Simulation summary

intermetallic FeIr (space group Pm-3m), double counting: fixed, kelvin: 600 | PBEsol+DMFT at 600 K with a fixed double counting | magnetic ions' share of the states at the poorer edge of the gap by DMFT, taken as 0 if there is no gap or a wide band sets it 0.0 %
OsC2O2Cl2 (space group C2/c) | r2SCAN+rVV10 | formation energy -0.87 eV per atom